r2SCAN+rVV10 with HSE06 band edges gives magnesium replacing aluminum in ordered Ga0.2Al0.8Sb (No. 44) (site 4d at 0 0.2 0.0) an acceptor level (0/-) above E_v of 0.03 eV and an acceptor level (0/-) below E_c of 1.57 eV.
r2SCAN+rVV10 with HSE06 band edges predicts that antisite molybdenum on the tellurium sublattice in 2H-molybdenum(IV) telluride (No. 194) has a donor level (+/0) above E_v of 0.51 eV, a donor level (+/0) below E_c of 0.68 eV, an acceptor level (0/-) above E_v of 0.66 eV and an acceptor level (0/-) below E_c of 0.53 eV.
HSE06 gives antisite lanthanum on the aluminum sublattice in La4Al2O9 (No. 14) (site 4e at 0.15 0.19 0.62) a triple acceptor level (2-/3-) above E_v of 5.55 eV and a triple acceptor level (2-/3-) below E_c of 0.16 eV.
HSE06 predicts that a missing bismuth atom in orthorhombic bismuth metasilicate (No. 36) (remark: further charges may be stable) has a double donor level (2+/+) above E_v of 0.95 eV, a double donor level (2+/+) below E_c of 3.07 eV, a transition level (+/3-) above E_v of 1.30 eV and a transition level (+/3-) below E_c of 2.72 eV.
HSE06 predicts that a hydrogen interstitial paired with aluminum replacing hafnium in baddeleyite-type hafnium(IV) oxide has a donor level (+/0) above E_v of 0.47 eV, a donor level (+/0) below E_c of 5.22 eV, a transition level (0/2-) above E_v of 4.43 eV and a transition level (0/2-) below E_c of 1.26 eV.
HSE06 predicts that a missing oxygen atom in Ba2WO3F4 (No. 9) (site 4a at 0.06 0.41 0.18) (remark: further charges may be stable) has a double donor level (2+/+) above E_v of 3.52 eV, a double donor level (2+/+) below E_c of 1.78 eV, a donor level (+/0) above E_v of 4.90 eV and a donor level (+/0) below E_c of 0.39 eV.
r2SCAN+rVV10 with HSE06 band edges predicts that carbon replacing arsenic in LiBaAs (No. 187) has an acceptor level (0/-) above E_v of 0.89 eV and an acceptor level (0/-) below E_c of 0.34 eV.
DD-RSH-CAM predicts that aluminum replacing germanium in Hf3GeO8 (No. 121) has a transition level (3+/+) above E_v of 1.41 eV, a transition level (3+/+) below E_c of 6.09 eV, a transition level (+/-) above E_v of 1.70 eV and a transition level (+/-) below E_c of 5.81 eV.
r2SCAN with HSE06 band edges gives interstitial O in MgAl2O4 (Cmcm) (remark: further charges may be stable) an acceptor level (0/-) above E_v of 4.27 eV, an acceptor level (0/-) below E_c of 2.85 eV, a double acceptor level (-/2-) above E_v of 5.59 eV and a double acceptor level (-/2-) below E_c of 1.53 eV.
r2SCAN with HSE06 band edges predicts that nitrogen replacing oxygen in tetragonal strontium hafnium oxide (No. 140) (site 4a at 0 0 0.25) (remark: The perfect crystal gains by a distortion that a defect or a carrier set off in another calculation, so it is probably unstable at 0 K, and these numbers are for the undistorted form) has a triple donor level (3+/2+) above E_v of 1.05 eV, a triple donor level (3+/2+) below E_c of 4.68 eV, an acceptor level (0/-) above E_v of 2.03 eV and an acceptor level (0/-) below E_c of 3.69 eV.
HSE06 gives oxygen replacing arsenic in ordered Mg0.5Cd0.5SiAs2 (No. 82) a donor level (+/0) above E_v of 0.79 eV, a donor level (+/0) below E_c of 1.09 eV, an acceptor level (0/-) above E_v of 1.02 eV and an acceptor level (0/-) below E_c of 0.86 eV.
HSE06 predicts that fluorine replacing oxygen in wurtzite beryllium monoxide (remark: some electrons of F_O(-3) may be the host's own) has a transition level (-/3-) above E_v of 8.91 eV and a transition level (-/3-) below E_c of 0.67 eV.
r2SCAN+rVV10 with HSE06 band edges predicts that interstitial H in rock-salt PbTe (Fm-3m) has a transition level (+/-) above E_v of 0.74 eV and a transition level (+/-) below E_c of 0.41 eV.
DD-RSH-CAM predicts that Te vacancy in BaSc2Te4 (Pnma) (site 4c at 0.38 0.25 0.53) (remark: further charges may be stable) has a double donor level (2+/+) above E_v of 1.07 eV, a double donor level (2+/+) below E_c of 0.09 eV, a donor level (+/0) above E_v of 1.14 eV and a donor level (+/0) below E_c of 0.02 eV.
HSE06 predicts that a missing carbon atom in antifluorite diberyllium carbide (remark: further charges may be stable) has a double donor level (2+/+) above E_v of 1.56 eV and a double donor level (2+/+) below E_c of 0.36 eV.
HSE06 gives a missing tellurium atom in zinc-blende cadmium(II) telluride a transition level (2+/0) above E_v of 1.13 eV and a transition level (2+/0) below E_c of 0.38 eV.